* monoclinic HfO2 (P21/c), S–Cu complex (S_{O}–Cu_{i}), charge state +1, at the O site coordinated by 3 Hf at 2.04–2.14 Å: r2SCAN meta-GGA net atomic charge from Bader analysis for one Hf atom 3.6 Å from the center of the defect 2.61 e, net atomic charge from Bader analysis for one Hf atom 4.0 Å from the center of the defect 2.66 e, net atomic charge from Bader analysis for one O atom 4.1 Å from the center of the defect -1.34 e, net atomic charge from Bader analysis for one O atom 4.2 Å from the center of the defect -1.34 e, net atomic charge from Bader analysis for one O atom 4.3 Å from the center of the defect -1.33 e